At the level of a mean-field microkinetic model on rev-vdW-DF2 (worse than guessing on published processes), thermal ALD of Ni on Ni(111) from Ni(EtCp)2, then HI, then H2 (doses: 10 Pa for 2 s then 100 Pa for 10 s then 100 Pa for 10 s, with 5 s purges) (remark: this model missed its lab check; the model has no sink for the precursor's carbon, so any that stays limits growth; no growth of Ni; that may be false, as this functional puts deposition too far uphill) shows a net areal density of Ni atoms added per cycle at 200 °C of 0.00 atoms/nm².